Calculated properties

crystal & symmetry & functional & atomic volume [Å³/atom] \\
\hline
ordered ZrVSi$_{0.25}$Ge$_{0.75}$ & I4mm, tetragonal & DFT-r2SCAN & 16.7 \\
NaAuHPS4 & P1 & optPBE-vdW & 23.2 \\